Computed values

Q: What does PBEsol (partly with r2SCAN force constants) + T-matrix and Boltzmann transport give for Mg replacing Ga in zinc blende gallium phosphide in F4̄3m, No. 216 (N_defect = 1e20 cm^-3, charge state -1, free-carrier scattering omitted) (remark: the same calculation in r2SCAN missed its lab check on dopants that give free carriers; the defect's scattering is probably a little low)?
A: The κ_lat at 300 K with the defect modeled as a pure force-constant perturbation is 51.2 W/(m K).

Q: What does r2SCAN+rVV10 give for a surface O atom (bonded to H and Si, and to Ti of the adsorbate; donating an H bond to O; level with the adsorbate-free surface's top heavy atom) beside intact adsorbed TiBr4 on α-cristobalite SiO2(101) with 4.9 single silanols per nm² (coverage 0.61 per nm²)?
A: The internuclear distance of the oxygen-hydrogen bond is 0.98 angstrom, the internuclear distance of the oxygen-silicon bond is 1.66 angstrom, the bond length between surface O and adsorbate Ti is 2.24 angstrom and the H···O distance of the donated hydrogen bond is 2.18 angstrom.

Q: What does PBEsol give for magnesium- and hafnium-codoped wurtzite GaN, with 16.7% and 16.7% of cation sites occupied, respectively (zero pressure, one Ga₃₂Mg₈Hf₈N₄₈ SQS, single-domain state) (remark: not checked against measurements)?
A: The C11 is 271 GPa, the C12 is 126 GPa, the C13 is 108 GPa, the C33 is 239 GPa and the C44 is 74 GPa.

Task: estimate the LAK on r2SCAN geometries result for a Ga atom (bonded to 4 O at 1.82 to 1.88 Å) in In-Ga-Zn oxide (amorphous, 2:2:1 metal atomic ratio) (pristine structure from quench run 2) (remark: such values missed their lab check; a learned potential made the glass).
Answer: NQCC C_Q for Ga-71 -13.7 MHz

Task: estimate the transition-state theory on HSE06-D3(BJ)//r2SCAN+rVV10 result for the reaction O-Hf(NMe2)3* → O-Hf(NMe2)(NMeCH2)* + HNMe2 (hydrogen transfer between ligands; following O-H* + Hf(NMe2)4 → O-Hf(NMe2)3* + HNMe2; the grafted Hf is bonded to two O of the surface) on hydroxylated (1̄11) surface of monoclinic HfO₂, bearing 2.3 terminal and 2.3 bridging OH groups per square nanometre (surface supercell of 1.31 nm²) (remark: not checked against measurements; the products lie above the transition state).
Answer: log10 of the rate constant in s⁻¹ at 100 °C -7.8, log10 of the rate constant in s⁻¹ at 200 °C -3.4, log10 of the rate constant in s⁻¹ at 300 °C -0.6 and log10 of the rate constant in s⁻¹ at 400 °C 1.4

Task: estimate the HSE06 on r2SCAN geometries result for an O atom (bonded to 1 In and 2 Zn; 2.55 Å from the defect) at an O vacancy holding one H (charge -1; as H on metal; the missing O was bonded to 1 In, 1 Ga and 2 Zn; nearest metals Zn at 1.7 Å, Zn at 1.8 Å, Ga at 1.8 Å, In at 2.6 Å and Zn at 3.3 Å) in amorphous InGaZnO4 (cooled at 270 K/ps) (remark: such values missed their lab check; a learned potential made the glass; it may ionize in a larger cell; metals trap two of the electrons, and in HSE06 such forms are almost never as stable as charge +1).
Answer: ¹⁷O C_Q 3.43 MHz

Q: What does scalar-relativistic r2SCAN give for a single gas-phase pair of neutral Ni and Mo atoms (lowest-energy state found, μ > 0 for Mo(δ+) polarity)?
A: The dipole moment at a separation of 1.2 Å is 2.77 D, the dipole moment at a separation of 1.3 Å is 2.79 D, the dipole moment at a separation of 1.4 Å is 2.83 D, the dipole moment at a separation of 1.5 Å is 2.66 D, the dipole moment at a separation of 1.6 Å is 2.31 D and the dipole moment at a separation of 1.8 Å is 1.66 D.

Q: What does a collision-limit estimate on ωB97M-V//PBE0-D3(BJ) give for the gas-phase reaction Ru(dmbd)(CO)3 → Ru(dmbd)(CO)2 + CO (dmbd: 2,3-dimethylbutadiene) (remark: not checked against measurements)?
A: The log₁₀ of the upper-bound high-pressure-limit rate coefficient in s⁻¹ at 200 °C is 0.7, the log₁₀ of the upper-bound high-pressure-limit rate coefficient in s⁻¹ at 300 °C is 3.8 and the log₁₀ of the upper-bound high-pressure-limit rate coefficient in s⁻¹ at 400 °C is 6.0.

Q: What does DD-RSH-CAM give for interstitial Mg in 3R-MoS2 in R3m (remark: a lower state may be missing; a less sure level; may be too deep; a charge may not be stable; this method missed its lab check)?
A: The (2+/1+) CTL above the VBM is 0.97 eV, the (2+/1+) CTL below the CBM is 0.41 eV, the (1+/0) CTL above the VBM is 1.16 eV and the (1+/0) CTL below the CBM is 0.22 eV.

Task: estimate the PBE0-D3(BJ)//ωB97X-D3(BJ) result for dissociative electron attachment to gas-phase CrOCl yielding CrCl⁻ + O (remark: not checked against measurements; a ground state's spin is unsure).
Answer: thermochemical reaction threshold ΔE(0 K) 3.49 eV

Q: What does optB88-vdW//rev-vdW-DF2 give for the reaction Ru(cyclo[CCHCHCHCH])(Cp)* → Ru(Cp)* + cyclo[CCHCHCHCH]* on Ru/Si-terminated CsCl-type RuSi(110) (remark: the same calculation in rev-vdW-DF2 missed its lab check; the saddle has no imaginary mode on a rigid slab; the barrier may be too low, as DFT didn't follow the whole path)?
A: The Ea from the adsorbed reactant is 1.09 eV.

Task: estimate the PBE0-D3(BJ)//ωB97X-D3(BJ) result for the Ru⁺ + C₆H₆ + 2e⁻ product channel in the electron ionization of gas-phase Ru(C₆H₆) (remark: not checked against measurements; an atom's spin-orbit lowering may be too small).
Answer: thermochemical reaction threshold ΔE(0 K) 9.08 eV